{"compound": "hydrogen interstitial (H_i) in low-density amorphous InGaZnO4, density 5.53 g/cc", "system": "EF at CBM, ½H2 as reference state, 168-atom structure no. 4", "method": "HSE06 (relaxed in HSE06)", "remark": "a learned potential made the glass; the activation energy is too high, to judge by measurements; corrected for the glass's own relaxation", "combined formation (lowest) and long-range migration energy, E_f + Eb, in the +1 charge state [eV]": 0.35}